crystal & space group & system & functional & remark & result \\
\hline
La2Ir4Sn3Sb & C222 & Gd_{La} defect, 1 out of 6 & r²SCAN & - & DOS near E_F (about ±0.4 eV) 0.447 states/eV per atom; spin polarisation near the Fermi level 0.21 %; total magnetic moment per cell 7.139 μ_B; maximum site-projected spin moment 7.154 μ_B \\
Zr2Se & P63/mmc & S_{Se} defect, 1 out of 8 & HSE12s & - & DOS near E_F (about ±0.4 eV) 0.473 states/eV per atom \\
Mn2AlGaGe2 & Imma & - & r²SCAN & - & DOS near E_F (about ±0.4 eV) 0.382 states/eV per atom; spin polarisation near the Fermi level 28.79 %; shear modulus (VRH average) 67.72 GPa; VRH Young's modulus 164.3 GPa; maximum site-projected spin moment 2.691 μ_B; ΔE_mix vs. P4/nmm MnGaGe and P4/nmm MnAlGe 7.226 meV per atom \\
Ag12Zn3Ga & P4/mmm & neutral V_{Zn} defect (site 2 of 2), supercell of 32 atoms & r²SCAN & - & DOS near E_F (about ±0.4 eV) 0.262 states/eV per atom \\
Nb15In & Pm-3m & neutral Nb vacancy (site 2 of 4), 32-atom cell & r²SCAN & - & DOS near E_F (about ±0.4 eV) 1.047 states/eV per atom \\
Ca3Pd2Au7 & C2/m & - & HSE & - & DOS near E_F (about ±0.4 eV) 0.305 states/eV per atom \\
TaW3S4Se4 & Pm & - & HSE06+D3(BJ) & - & DOS near E_F (about ±0.4 eV) 0.204 states/eV per atom \\
Ag2Al & Cm & neutral V_{Al} defect (site 1 of 2), supercell of 36 atoms & GGA-PBEsol & - & DOS near E_F (about ±0.4 eV) 0.289 states/eV per atom \\
ZnV2O4 & I41/amd & Mg_{Zn} defect, 1 out of 4 & GGA-PBEsol & not the ground state & DOS near E_F (about ±0.4 eV) 0.652 states/eV per atom; spin polarisation near the Fermi level 71.42 %; total magnetic moment per cell 15.2 μ_B; maximum site-projected spin moment 1.498 μ_B \\
LaCr6S8 & R-3 & Se_{S} defect (3-fold site), 1 out of 16 & GGA-PBEsol & - & DOS near E_F (about ±0.4 eV) 0.523 states/eV per atom \\
HfGaAl2 & I4/mmm & neutral V_{Hf} defect, supercell of 36 atoms & r2SCAN+D3(BJ)-ATM & - & DOS near E_F (about ±0.4 eV) 0.321 states/eV per atom \\
Au5Ag & P-6m2 & Zn_{Ag} defect, 1 out of 4 & GGA-PBEsol & - & DOS near E_F (about ±0.4 eV) 0.311 states/eV per atom \\
Co3Zn & P-6m2 & Ni_{Co} defect (next to 12 Co), 8.33% Ni-doped & PBEsol+SOC & - & DOS near E_F (about ±0.4 eV) 0.977 states/eV per atom; total magnetic moment per cell 16.78 μ_B; maximum site-projected spin moment 1.586 μ_B; magnitude of the largest atomic orbital magnetic moment 0.074 μ_B \\
FeAg3F7 & Cmmm & neutral V_{F} defect (4-fold site), supercell of 33 atoms & GGA-PBEsol & not the ground state & DOS near E_F (about ±0.4 eV) 0.471 states/eV per atom; spin polarisation near the Fermi level 34.28 %; total magnetic moment per cell 13.02 μ_B; maximum site-projected spin moment 3.881 μ_B \\
Ti4Rh3 & R-3 & neutral Rh_{Ti} defect (next to 7 Rh and 1 Ti), supercell of 28 atoms & r2SCAN+D3(BJ)-ATM & - & DOS near E_F (about ±0.4 eV) 0.924 states/eV per atom \\
NiPS & P21/c & - & TM & - & DOS near E_F (about ±0.4 eV) 0.578 states/eV per atom \\